First-principles data

TASK gives O (space group No. 12) (P = 6 GPa) (remark: doubtful) an orientationally averaged effective hole mass (harmonic average) of 2.106 m_0.

GGA-PBEsol predicts that Mg3Cd2ZnSe6 (space group No. 156) has an atomic volume of 26 Å3/atom.

GGA-PBEsol predicts that Co2Ag3Ni3 (space group No. 38) has a density of states N(E) averaged over approximately EF ± 0.2 eV of 0.943 states/eV per atom, a spin polarization ratio near the Fermi energy of -65.74 % and a maximum spin magnetic moment on a single atom of 1.783 Bohr magnetons.

GGA-PBEsol gives Y3Ni3Cd2N2 (space group No. 166) (remark: doubtful: the cell is unstable against strain in DFT) a c11 of 78.65 GPa, a c12 of 129.5 GPa, a c13 of 88.69 GPa, a c33 of 212.6 GPa and a c44 of -35.85 GPa.

PBEsol+SOC predicts that Y2PdMn3Sn4 (space group No. 115) has a calculated energy band gap of 0.0 eV.

Experimentally, Co (phase not stated) has a band gap of 0 eV (a metal, no gap). GGA-PBEsol predicts that dhcp Co (NSP calculation) has a calculated energy band gap of 0.0 eV.

r²SCAN gives LiTiIrSn (space group No. 216) a formation enthalpy of -0.8 eV per atom.

GGA-PBEsol predicts that SrB6 (space group Pm-3m) (-1.5% uniaxial strain along [110]) has an atomic volume of 10 Å3/atom.